Computed values

Formula, Case, Theory, Remark, Result
amorphous indium-zinc oxide (1:3 In:Zn), "O atom (bonded to 4 Zn; 3.98 Å from the defect) at an O vacancy (charge +2; the missing O was bonded to 1 In and 4 Zn; nearest metals Zn at 2.0 Å, Zn at 2.0 Å, In at 2.3 Å, Zn at 2.8 Å and Zn at 2.9 Å)", r2SCAN, "not checked against measurements; a learned potential made the glass; without the cell's charged background, about 0.2 eV higher per unit of positive charge; with the core hole its sign may differ", initial-state oxygen 1s core-electron binding energy minus its mean value in the film without defects 0.53 eV; initial-state O 1s core-level binding energy shift relative to the same atom in the defect-free structure 0.13 eV
elementary step SiH4* → SiH3* + H* on Br-covered Mo(110) with 3.6 preadsorbed Br atoms per nm², 1.12 nm² cell, RPBE//rev-vdW-DF2, the clean surface's value is doubtful, "transition-state energy relative to that on the clean surface, both referenced to the gas phase 0.45 eV"